Simulation summary

crystal	symmetry	system	method	remark	result
K4CaC3N6	No. 229	-	DD-RSH-CAM	-	calculated DD-RSH-CAM minimum direct gap minus fundamental gap 0.42 eV
stannous metaphosphate	No. 5	-	r²SCAN+rVV10	-	E_f -2.15 eV atom⁻¹
Ba2MgO6	No. 15	-	r²SCAN+rVV10	-	calculated VBM–CBM gap 2.73 eV
3C polytype of SiC containing 10^16 B dopant atoms/cm³ after growth at 1800 °C with anion share 0.9	-	-	VASP (PBEsol with hybrid band edges)	-	log₁₀ of the valence-band hole concentration in cm⁻³ 15.88; log10 of the compensating charge density in cm⁻³ 15.02; log₁₀ of the solubility C_sol in cm⁻³ 18.82; thermodynamic supersaturation -1.21 eV
NV⁻ center in diamond with Ge at the back site under (+1.8, −0.2, 0)% strain	-	-	our DFT code (PBE, 216 sites)	-	axial zero-field splitting 1958 MHz; isotropic hyperfine coupling of ¹³C at C1 143 MHz; dipolar part b of the ¹³C hyperfine tensor at C1 26.3 MHz
MgRhSb	Pnma	-	DFT (r2SCAN)	-	E_f -0.51 eV atom⁻¹
Si: silicon with 3 N and 1 Si added, in charge state +1, structure c219aa	-	-	our DFT code (PBEsol)	-	E − E_start -0.37 eV
Ni2B	I4/mcm	(211) surface, no spin	DFT (PBE)	-	vacuum work function 5.17 eV
NbTaCsS4	No. 11	-	DFT (r2SCAN)	-	E_f -1.35 eV atom⁻¹
niobium diphosphide	No. 12	-	DFT (r2SCAN)	-	E_f -0.77 eV atom⁻¹
10^19.8 cm⁻³ Ti-doped WSe2 from growth at 1100 °C and anion share 0.76	-	-	VASP (PBEsol)	in holes, at the solubility limit	doping limit in cm⁻³ (log10) 19.15
InCdAgS3	No. 1	compare: mixture	LDA against the same mixture	-	energy above the competing phase assemblage in the local-density approximation 11 meV/atom
MgScAlO4	P2/m	-	r²SCAN+rVV10	-	volume 10.7 A^3/atom
SnPbI4	No. 12	-	r²SCAN+rVV10	-	mass per unit volume 5.53 g/cc; decomposition energy ΔE_d (compound minus competing phases) 2 meV/atom; E_coh 2.69 eV atom⁻¹
BiLiTeO6	No. 149	-	r²SCAN+rVV10	-	volume 12.7 A^3/atom
Cu Σ5(100) twist with Ag and Zr	-	-	VASP (PBEsol)	-	work of separation W_sep 2.86 J/m²; segregation energy E_seg -0.696 eV per solute; embrittling potency -0.250 eV per solute